Compound	Space group	System	Functional	Remark	Result
monolayer α-In2Se3-type In2S2Se whose planes run S, In, S, In, Se from the bottom	-	the polar form is the one with its fourfold metal below, in the reversed form with its fourfold metal above, on the polar form's lattice	r2SCAN+rVV10	not checked against measurements	E_v relative to the top-surface vacuum level (maximum at k = 0.33 × ΓM from Γ) -5.728 eV; conduction band edge at Γ with respect to the vacuum level above the slab -3.837 eV
gaseous MoOCl(OMe)	-	name: chloro(methoxo)oxomolybdenum	G0W0@ωB97X-D3(BJ)//ωB97X-D3(BJ)	not checked against measurements	negative of the energy of occupied level 1 relative to vacuum, counted from the highest, degenerate levels grouped 8.7 eV; negative of the energy of occupied level 2 relative to vacuum, counted from the highest, degenerate levels grouped 9.3 eV; negative of the energy of occupied level 3 relative to vacuum, counted from the highest, degenerate levels grouped 11.4 eV; negative of the energy of occupied level 4 relative to vacuum, counted from the highest, degenerate levels grouped 11.8 eV; negative of the energy of occupied level 5 relative to vacuum, counted from the highest, degenerate levels grouped 11.8 eV; negative of the energy of occupied level 6 relative to vacuum, counted from the highest, degenerate levels grouped 11.8 eV
m-HfO2	-	Al at the Hf position paired with In at the Hf position, charge -1, spin 1/2, about C1 symmetry, nucleus: Hf with 7 O at 2.03 to 2.28 Å, 3.68 Å from the atom with the most spin	PBEsol on HSE06 geometries	this charge is never the stable one	Voronoi spin population of the atom 0.002 electrons
(110) facet of CuBr	-	reaction Cu* + Br* + 2 pyridine(g) → Cu vacancy + CuBr(py)2(g) (py = pyridine) at a top Cu atom (originally bonded to 3 Br), 1.78 nm² cell	ωB97M-V//r2SCAN+rVV10	not checked against measurements; the whole slab distorted, so it may not be the real surface	ΔE_rxn per atom removed (overall reaction) 0.66 eV
hydroxylated α-Al2O3 substrate, (0001) face, bridging OH site density 15.3 nm⁻²	-	reaction O-H* + SiMe3(OEt) → O-SiMe3* + EtOH (first ligand exchange), 1.37 nm² cell	r2SCAN+rVV10	this method missed its lab check on barriers; the path ends above the lowest product, and the step's own rise may be far lower	overall activation energy, largest rise from any state to a later one, with desorption included 2.41 eV
pristine Mo(110)	-	ordered monolayer of the sulfonic acid C10H5F17O3S (R-SO3H → RSO3* + ½ H2, R = 1H,1H,2H,2H-perfluorodecyl), 2.38 molecules per nm², 1 per cell	rev-vdW-DF2	this kind of calculation missed its lab check; such tilts were far too large	chain tilt angle from the surface normal 57 °
the gas-phase protolysis Al(OH)2Cl + H2O → Al(OH)3 + HCl	-	-	collision-limit rate theory on PBE0-D3(BJ)//ωB97X-D3(BJ)	the same calculation in ωB97M-V missed its lab check on rates; no saddle was found, and the real rate may be far lower	log10 of an upper limit on the rate constant (cm³ molecule⁻¹ s⁻¹) at 100 °C in the high-pressure limit -13.7; log10 of an upper limit on the rate constant (cm³ molecule⁻¹ s⁻¹) at 200 °C in the high-pressure limit -12.9; log10 of an upper limit on the rate constant (cm³ molecule⁻¹ s⁻¹) at 300 °C in the high-pressure limit -12.3; log10 of an upper limit on the rate constant (cm³ molecule⁻¹ s⁻¹) at 400 °C in the high-pressure limit -11.9
rocksalt MgO with 2 Zr_Mg and 4 Li_Mg per 16 f.u.	-	lowest arrangement found, stress-free, space group C2/m, pseudocubic axes a ≤ b ≤ c	r2SCAN+rVV10	not checked against measurements	unit cell parameter a 4.235 Å; b-axis length 4.243 Å; lattice parameter c 4.243 Å; V/f.u. 19.06 Å^3; largest departure of a unit-cell angle from 90° 0.2 °
inverse spinel SnZn2O4	P4122, No. 91	Na at the Zn position, on the 4a site with 6 O neighbours at a mean 2.12 Å	DD-RSH-CAM	this method missed its lab check on levels	full width at half maximum of the emission band at room temperature for electron capture at charge 0 0.72 eV
monoclinic ZrO2	P21/c	Al on Zr's site next to N on O's site, charge +3, spin 1/2, on the O site with 3 Zr at a mean 2.09 Å, about C1 symmetry, nucleus: Zr with 6 O at 2.01 to 2.28 Å and 1 N at 2.86 Å, 2.86 Å from the atom with the most spin	hybrid DFT (HSE06)	the isotropic part is numerically unsure by about 3 MHz; the isotropic part lacks core polarization	⁹¹Zr Fermi contact term A_iso 4.21 MHz
P-segregated Mo(110)/Ti(0001) coincidence interface	-	one solute atom per 1.05 nm², matched at 15:14 surface cells, rotated by 0.4°, Ti strained by 1.4% and -0.6%	RPBE	not checked against measurements; an idealized interface, with no sites tried inside the Ti; the partner has distorted	segregation energy at the most stable site, relative to a substitutional site in bulk Mo (negative = favorable segregation) -2.43 eV
amorphous In-Ga-Zn-O (In:Ga:Zn = 2:1:2)	-	H atom (neighbours Zn at 1.65 Å (which has 3 O), Ga at 2.03 Å (4 O), Zn at 2.05 Å (4 O); nearest O at 2.44 and 2.71 Å) at interstitial H (charge -1; as H on metal; nearest metals Zn at 1.7 Å, Ga at 2.0 Å, Zn at 2.0 Å, Ga at 3.1 Å and Zn at 3.2 Å)	LAK on r2SCAN geometries	such values missed their lab check, which had only other elements; a learned potential made the glass; usually not the lowest form at this charge	NQCC C_Q for ²H 0.055 MHz; asymmetry η_Q of the quadrupole coupling tensor 0.32
amorphous InGaZnO4 with 6.9 OH per nm²	-	C atom (in C12H33N4Zr; bonded to 3 H and N; one of 4 alike) of reacted Zr(NEtMe)4 (turned into C12H33N4Zr (with H from the slab, on Ga and O)), coverage 0.43 per nm²	PBEsol ΔSCF on r2SCAN+rVV10 geometries	its lab check passed, but had no case like this; one small patch, and a learned potential made the glass; the surface is metastable, as it has a lower form; other products may be lower	C 1s binding energy (referenced to the vacuum level of the adsorbate-free surface, calibrated to one measured line) 289.89 eV
amorphous In-Ga-Zn-O (In:Ga:Zn = 3:2:1)	-	O atom (neighbours Ga at 1.81 Å (which has 4 O), In at 2.07 Å (5 O), In at 2.13 Å (6 O); 3.73 Å from the defect) at an O vacancy (charge 0; the missing O was bonded to 2 In, 1 Ga and 1 Zn; nearest metals Ga at 1.5 Å, In at 2.1 Å, In at 2.6 Å, Zn at 2.9 Å and Zn at 3.0 Å)	LAK on r2SCAN geometries	such values missed their lab check; a learned potential made the glass	¹⁷O quadrupole coupling constant (C_Q) 4.96 MHz; asymmetry η_Q of the quadrupole coupling tensor 0.41
diamond-cubic Ge	Fd-3m	S on Ge's site next to interstitial O, at the measured lattice, charge +1, spin 1/2, about C1 symmetry, nucleus: Ge with 4 Ge at 2.44 to 2.45 Å, 6.11 Å from the atom with the most spin	PBEsol on HSE06 geometries	-	Voronoi spin population of the atom 0.018 electrons
diamond (C)	-	native C interstitial, net spin 1 μB at charge -1 and 0 μB at charge -2, in a metastable form at charge -1	DD-r2SCAN	such values missed their lab check	E_em for electron capture at q = -1 (vertical, if radiative) 0.34 eV; E_abs for electron photoemission to the conduction band from q = -2 (vertical) 0.49 eV; E_em for hole capture at q = -2 (vertical, if radiative) 5.10 eV; vertical absorption energy for exciting a valence band electron to the defect at charge -1 5.25 eV